DFT results

Task: estimate the PET-OMAD-S (machine-learned potential) result for cubic NiZn$_{7}$ (Fm-3m) ((111) biaxial strain, ε = -2.4%).
Answer: strain energy 7.285 meV atom⁻¹ and mean in-plane stress σ$_{∥}$ (positive = tensile) -4.128 GPa

Task: estimate the EAM (force field) result for CoPd5 (P-6m2) (+1.6% biaxial strain in the (0001) plane, other dimensions held).
Answer: strain energy 9.938 meV atom⁻¹ and mean in-plane stress σ$_{∥}$ (positive = tensile) 6.619 GPa

Task: estimate the rigid-ion Morse (force field) result for trigonal BaGe$_{4}$O$_{9}$ (P321) ((11-20) biaxial strain, ε = +1.6%).
Answer: strain energy 3.348 meV atom⁻¹ and mean in-plane stress σ$_{∥}$ (positive = tensile) 2.377 GPa

Task: estimate the PET-OMat-S (machine-learned potential) result for trigonal AuAgPd$_{2}$In$_{2}$ (P3m1) (under biaxial strain of +3% in the (0001) plane, other dimensions fixed).
Answer: strain energy 23.23 meV atom⁻¹ and mean in-plane stress σ$_{∥}$ (positive = tensile) 6.311 GPa

Q: What does rVV10 give for triclinic C$_{10}$H$_{7}$N$_{3}$ (P-1) ((010) biaxial strain, ε = -1.2%)?
A: The strain energy is 0.242 meV atom⁻¹ and the mean in-plane stress σ$_{∥}$ (positive = tensile) is -0.314 GPa.

Task: estimate the r2SCAN+D3(BJ) result for monoclinic C$_{5}$H$_{4}$N$_{2}$O$_{2}$ (P2$_{1}$/m) (ε_[010] = -1%, uniaxial).
Answer: strain energy 0.077 meV atom⁻¹ and applied uniaxial stress (σ > 0 for tension) -0.252 GPa

Q: What does EAM (force field) give for tetragonal Co$_{2}$NiAl$_{5}$ (I4mm) (ε_[100] = -2.4%, uniaxial)?
A: The strain energy is 4.726 meV atom⁻¹ and the applied uniaxial stress (σ > 0 for tension) is -5.126 GPa.

Q: What does PET-OMat-S (machine-learned potential) give for tetragonal TaPd (P4/nmm) (ε_[100] = +1%, uniaxial)?
A: The strain energy is 0.141 meV atom⁻¹ and the applied uniaxial stress (σ > 0 for tension) is 0.248 GPa.

Q: What does PET-MAD-S 1.6 (machine-learned potential) give for rhombohedral In$_{2}$Al$_{5}$As$_{6}$Sb (R3m) (ε_[1-100] = +0.75%, uniaxial)?
A: The strain energy is 0.373 meV atom⁻¹ and the applied uniaxial stress (σ > 0 for tension) is 0.641 GPa.

Q: What does PET-OMAD-S (machine-learned potential) give for monoclinic Cd$_{2}$TaN$_{3}$ (C2/m) (uniaxial ε_[100] = +2.4%, ε$_{⊥}$ = 0)?
A: The strain energy is 6.463 meV atom⁻¹ and the applied uniaxial stress (σ > 0 for tension) is 6.804 GPa.

Q: What does HSE06 give for tetragonal NbAs (I4$_{1}$md) (ε_[110] = -0.75%, uniaxial)?
A: The strain energy is 1.133 meV atom⁻¹ and the applied uniaxial stress (σ > 0 for tension) is -2.833 GPa.

Q: What does PET-OMat-S (machine-learned potential) give for tetragonal Ba$_{2}$Nb$_{5}$O$_{9}$ (P4/mmm) ((001) biaxial strain, ε = +1%)?
A: The strain energy is 3.063 meV atom⁻¹ and the mean in-plane stress σ$_{∥}$ (positive = tensile) is 3.478 GPa.

Task: estimate the SevenNet-l3i5 (machine-learned potential) result for Ba2LaRuO6 (R-3) (+1.6% uniaxial strain along [1-100]).
Answer: strain energy 0.746 meV atom⁻¹ and applied uniaxial stress (σ > 0 for tension) 1.463 GPa

Q: What does MEAM (force field) give for cubic CoPt$_{7}$ (Fm-3m) ((001) biaxial strain, ε = +1%)?
A: The strain energy is 2.028 meV atom⁻¹ and the mean in-plane stress σ$_{∥}$ (positive = tensile) is 2.147 GPa.

Task: estimate the PBEsol result for tetragonal KLaSn$_{2}$O$_{6}$ (P4/mmm) (ε_[100] = +2.4%, uniaxial).
Answer: strain energy 5.473 meV atom⁻¹ and applied uniaxial stress (σ > 0 for tension) 5.535 GPa

Q: What does CHGNet 0.3.0 (machine-learned potential) give for ScRh4In3 (Pmmm) (+3% uniaxial strain along [010], other dimensions held)?
A: The strain energy is 6.793 meV atom⁻¹ and the applied uniaxial stress (σ > 0 for tension) is 4.098 GPa.

Q: What does r²SCAN give for ZrPdSi (Pnma) (+4.5% biaxial strain in the (001) plane)?
A: The strain energy is 58.32 meV atom⁻¹ and the mean in-plane stress σ$_{∥}$ (positive = tensile) is 11.67 GPa.

Task: estimate the r²SCAN result for CsGeO6Cl (P312) (+0.8% uniaxial strain along [11-20]).
Answer: strain energy 0.370 meV atom⁻¹ and applied uniaxial stress (σ > 0 for tension) 1.231 GPa

Task: estimate the r2SCAN+D3(BJ) result for beta-InSe (P63/mmc) (-2% uniaxial strain along [0001]).
Answer: strain energy 1.244 meV atom⁻¹ and applied uniaxial stress (σ > 0 for tension) -0.708 GPa

Task: estimate the MACE-MPA-0 (machine-learned potential) result for Mn2Co3Pt4Ni3 (P2/m) (+1.5% biaxial strain in the (001) plane).
Answer: strain energy 3.923 meV atom⁻¹ and mean in-plane stress σ$_{∥}$ (positive = tensile) 3.025 GPa

Q: What does MACE-MPA-0 (machine-learned potential) give for Ta2W3 (R-3m) (-3% uniaxial strain along [0001])?
A: The strain energy is 14.05 meV atom⁻¹ and the applied uniaxial stress (σ > 0 for tension) is -9.205 GPa.

Q: What does Stillinger-Weber (force field) give for HgCdSeTe (P3m1) (+1.2% uniaxial strain along [1-100])?
A: The strain energy is 0.753 meV atom⁻¹ and the applied uniaxial stress (σ > 0 for tension) is 0.659 GPa.

Q: What does vdW-DF give for orthorhombic W$_{3}$MoO$_{12}$ (Pmmm) ((010) biaxial strain, ε = -1.6%)?
A: The strain energy is 9.673 meV atom⁻¹ and the mean in-plane stress σ$_{∥}$ (positive = tensile) is -7.096 GPa.

Task: estimate the PBEsol+D3(BJ) result for trigonal BiAs$_{2}$Te$_{3}$ (P-3m1) (under +2.4% shear between [1-100] and [0001]).
Answer: strain energy 3.200 meV atom⁻¹ and shearing stress (τ) 1.576 GPa